DFT (PBE) run on YLaSi2O7 (C2) (remark: doubtful: it includes the strain energy of another functional's geometry) finished: formation energy = -3.19 eV/atom
optB86b-vdW run on Si₉Ge₃N₁₆ (P1, triclinic) (remark: doubtful: it includes the strain energy of another functional's geometry) finished: formation energy = -0.95 eV/atom
DFT (PBE) run on ScAlO₃ (R32, rhombohedral) (remark: doubtful: it includes the strain energy of another functional's geometry) finished: formation energy = -3.19 eV/atom
PET-OMat-S (machine-learned potential) run on ReSTe (R3m, rhombohedral) (remark: doubtful: it includes the strain energy of another functional's geometry) finished: formation energy = -0.01 eV/atom
DFT (PBEsol) run on Li₂TaNbO₆ (C2/m, monoclinic) finished: formation energy = -2.68 eV/atom
DFT (PBE) run on ZrMoSe5 (I4mm) finished: formation energy = -0.28 eV/atom
SevenNet-l3i5 (machine-learned potential) run on MgAl2HfO6 (Imm2) finished: formation energy = -2.99 eV/atom
DFT (PBE) run on GeHf₃O₈ (Cmcm, orthorhombic) finished: formation energy = -3.01 eV/atom